## Mo(110)–amorphous Al2O3–Mo(110) junction with O added at an areal density of 6.2 nm⁻², added Al atom (bonded to 3 O at 1.84 to 1.90 Å and 1 Mo at 2.75 Å; 1.0 Å outside the electrode's outer plane) at Al on Mo's site (1.0 Å outside the electrode's outer plane) in a stack
LAK ΔSCF on r2SCAN geometries results
remark: atoms' shifts narrowly missed their lab check; one small model of the interface; the stack has a lower, rebuilt form; the oxide's binding energies are probably too high
core-level Al 2p binding energy (from the Fermi level, calibrated to one measured line): 73.84 eV

## Ti3AlC(001)/a-HfO2/Ti3AlC(001) stack, Al atom (bonded to 1 O at 1.93 Å and 7 Ti at 2.74 to 3.10 Å; 3.1 Å from the defect's centre; in the electrode's outer plane) at a Ti vacancy (in the electrode's outer plane) in a stack
r2SCAN ΔSCF results
remark: atoms' shifts narrowly missed their lab check; one small model of the interface; the stack's own moments are left out
core-level Al 2p binding energy (from the Fermi level, calibrated to one measured line): 72.47 eV

## o-Hf0.5Zr0.5O2(100) on a-SiO2, added Al atom (bonded to 4 O at 1.77 to 1.83 Å; 1.7 Å into the orthorhombic Hf0.5Zr0.5O2 from the interface) at an O vacancy with 2 Al in place of Hf and Zr beside it (charge 0; 1.1 Å into the orthorhombic Hf0.5Zr0.5O2 from the interface) in a stack
HSE06 ΔSCF results
remark: atoms' shifts narrowly missed their lab check; one small model of the interface; the alloy is an ordered stand-in
core-level Al 2p binding energy (from the valence band maximum of orthorhombic Hf0.5Zr0.5O2, calibrated to one measured line): 71.79 eV